{"formula": "amorphous InGaZnO4 (a-InGaZnO4)", "case": "O atom (bonded to 1 In, 2 Ga and 1 Zn; 2.75 Å from the defect) at interstitial H (charge -1; as H on metal; nearest metals Ga at 1.6 Å, Ga at 2.6 Å, In at 2.7 Å, Zn at 2.9 Å and Ga at 3.0 Å)", "xc": "r2SCAN", "remark": "such values missed their lab check; a learned potential made the glass; usually not the lowest form at this charge", "¹⁷O quadrupole coupling C_Q (eQV_zz/h) [MHz]": 2.32, "quadrupole asymmetry parameter η": 0.60}